First-principles data

compound, space group, case, method, remark, result
NiCu5Al4, P3m1, -, EAM (force field), -, shear modulus (Hill average) 21.68 GPa; Young's modulus (Hill average) 59.56 GPa; elastic constant C11 105.0 GPa; elastic constant C12 71.93 GPa; elastic constant C13 54.10 GPa; elastic constant C33 135.6 GPa
tetragonal Ru5MnSi4, P4/mmm, -, PET-OMat-S (machine-learned potential), not the ground state, shear modulus (Hill average) 109.8 GPa; Young's modulus (Hill average) 283.1 GPa; elastic constant C11 433.6 GPa; elastic constant C12 128.2 GPa; elastic constant C13 122.0 GPa; elastic constant C33 404.4 GPa
Rb2CaBr2I2, I4/mmm, -, DFT-PBEsol, -, shear modulus (Hill average) 6.59 GPa; Young's modulus (Hill average) 17.25 GPa; elastic constant C11 36.79 GPa; elastic constant C12 6.17 GPa; elastic constant C13 6.17 GPa
tetragonal Li2PdY3, P4/mmm, -, PET-OMat-S (machine-learned potential), -, shear modulus (Hill average) 16.49 GPa; Young's modulus (Hill average) 43.65 GPa; elastic constant C11 60.85 GPa; elastic constant C12 38.65 GPa; elastic constant C13 33.12 GPa; elastic constant C33 46.42 GPa
tetragonal Cs2I3BrF2, I4mm, -, N12, -, shear modulus (Hill average) 2.54 GPa; Young's modulus (Hill average) 7.01 GPa; elastic constant C11 11.73 GPa; elastic constant C12 7.46 GPa; elastic constant C13 4.84 GPa
GdAlH6, R-3m, -, SevenNet-l3i5 (machine-learned potential), -, shear modulus (Hill average) 41.56 GPa; Young's modulus (Hill average) 103.7 GPa; elastic constant C11 120.8 GPa; elastic constant C12 37.16 GPa; elastic constant C13 21.18 GPa; elastic constant C33 230.2 GPa
Ir3Ni2, R-3m, -, PET-OMat-S (machine-learned potential), -, shear modulus (Hill average) 146.2 GPa; Young's modulus (Hill average) 372.0 GPa; elastic constant C11 506.6 GPa; elastic constant C12 172.3 GPa; elastic constant C13 158.7 GPa; elastic constant C33 463.0 GPa
Cs2TlAlCl6, Fm-3m, on the lattice of Cs2TlRhCl6, vdW-DF2, -, shear modulus (Hill average) 9.86 GPa; Young's modulus (Hill average) 26.67 GPa; elastic constant C11 59.20 GPa; elastic constant C12 15.44 GPa; elastic constant C44 5.40 GPa
monoclinic IrGe2, C2/m, -, MACE-MPA-0 (machine-learned potential), -, shear modulus (Hill average) 60.19 GPa; Young's modulus (Hill average) 159.4 GPa; Poisson's ratio (Hill average) 0.324; longitudinal speed of sound in a polycrystal 4.577 km/s; transverse speed of sound in a polycrystal 2.334 km/s; elastic Debye temperature 303.4 K
BAl3AsSb3, P3m1, -, PET-OMat-S (machine-learned potential), -, shear modulus (Hill average) 22.95 GPa; Young's modulus (Hill average) 60.36 GPa; elastic constant C11 76.34 GPa; elastic constant C12 42.78 GPa; elastic constant C13 33.01 GPa; elastic constant C33 126.3 GPa
tetragonal In11Ti5, P4mm, -, PET-OMAD-S (machine-learned potential), -, shear modulus (Hill average) 37.91 GPa; Young's modulus (Hill average) 99.24 GPa; elastic constant C11 128.7 GPa; elastic constant C12 67.79 GPa; elastic constant C13 65.59 GPa; elastic constant C33 123.5 GPa
rhombohedral PbLi2F6, R3, -, DFT-PBEsol, -, shear modulus (Hill average) 17.94 GPa; Young's modulus (Hill average) 45.10 GPa; elastic constant C11 64.79 GPa; elastic constant C12 23.91 GPa; elastic constant C13 14.84 GPa
orthorhombic CoIr2Y2, Immm, -, PET-OMat-S (machine-learned potential), -, shear modulus (Hill average) 36.00 GPa; Young's modulus (Hill average) 98.50 GPa; Poisson's ratio (Hill average) 0.368; longitudinal speed of sound in a polycrystal 4.036 km/s; transverse speed of sound in a polycrystal 1.843 km/s; elastic Debye temperature 229.9 K
monoclinic Zn4Ru2Lu3, C2/m, on the lattice of La3Ru2Zn4, PET-OMat-S (machine-learned potential), -, shear modulus (Hill average) 14.02 GPa; Young's modulus (Hill average) 34.60 GPa; Poisson's ratio (Hill average) 0.234; longitudinal speed of sound in a polycrystal 2.219 km/s; transverse speed of sound in a polycrystal 1.309 km/s; elastic Debye temperature 153.4 K
hexagonal ZnKP, P-6m2, -, DFT-r2SCAN, -, shear modulus (Hill average) 29.04 GPa; Young's modulus (Hill average) 70.63 GPa; elastic constant C11 125.9 GPa; elastic constant C12 34.60 GPa; elastic constant C13 8.16 GPa
P2Se5, C2/m, -, rev-vdW-DF2, -, shear modulus (Hill average) 20.60 GPa; Young's modulus (Hill average) 49.89 GPa; Poisson's ratio (Hill average) 0.211